Compound	Symmetry	Case	Method	Result
Th2NpO6 (thorium neptunium oxide)	No. 164	-	r2SCAN+U	E_f -4.07 eV per atom
ordered Na0.5Li1.5BeF4	No. 51	(100) surface plane	DFT-r2SCAN	γ_surf 0.47 J/m²
BiTe2 (bismuth telluride)	No. 164	-	optB86b-vdW	mass per unit volume 7.66 g/cm3; decomposition energy (negative if stable) 92 meV/atom; DOS at the Fermi level 0.72 per eV per atom
HfW6O14	P3	-	r2SCAN+U	shear elastic modulus 133 GPa; Young's modulus 335 GPa